Formula & Symmetry & Case & Theory & Density of electronic states g(E) within roughly 0.4 eV on either side of the Fermi level [states/eV per atom] \\
\hline
orthorhombic GeMoSi$_7$W$_3$ & Pmm2, no. 25 & point defect Ge$_\text{Si}^{0}$ (site 1 of 5), 24-atom host supercell & PBE & 0.142 \\